First-principles data

Crystal & System & Method & min. d(O–Mo), adsorbate O to surface Mo [Å] & Largest change in P-O bond length on adsorption [Å] & Largest change in O-H bond length on adsorption [Å] & Largest change in P-C bond length on adsorption [Å] \\
\hline
BuPO3H2 adsorbed on bare Mo(110) & coverage 0.65 per nm², intact & r2SCAN+rVV10 & 2.25 & 0.061 & 0.036 & -0.013 \\